DFT results

Compound & Space group & Case & Functional & Remark & Formation energy [eV] \\
\hline
orthorhombic Cd3ZnSe2Te2 & Pmm2 & neutral Cd monovacancy (V_Cd) (site 3 of 3), supercell size: 32 atoms, reference: pure elements & HSE06 & - & 2.9 \\
trigonal GaAl7P8 & P3m1 & neutral Li interstitial (Li_i), supercell size: 48 atoms, reference: pure elements & r2SCAN & - & 0.8 \\
monoclinic WTi3O8 & C2/m & neutral Ti monovacancy (V_Ti) (site 2 of 2), supercell size: 36 atoms, reference: pure elements & PBEsol & doubtful & 4.0 \\
rhombohedral RbNa2AcI6 & R3 & neutral I monovacancy (V_I) (3-fold site), supercell size: 30 atoms, reference: pure elements & PBEsol & - & 3.7 \\